Computed values

With HSE06, we obtain for the (Mn_Ga–N_i) defect complex in α-gallium nitride (charge -1, spin 2, about Cs symmetry, nucleus: Ga with 5 N at 1.93 to 2.03 Å, 3.16 Å from the atom with the most spin) (remark: the isotropic part lacks core polarization) a gallium-69 hyperfine parameter along the principal axis of weakest coupling of 19.4 MHz, an intermediate-magnitude principal value of the ⁶⁹Ga hyperfine tensor of 20.5 MHz and a ⁶⁹Ga principal hyperfine coupling constant (largest in magnitude) of 23.9 MHz.